Computed values

Compound, Symmetry, Case, Functional, Remark, Substitutional energy [eV]
Ti2C, Fd-3m, "Y substituting for Ti, 1 in 32", mBEEF, doubtful: it includes the strain energy of another functional's geometry, 1.7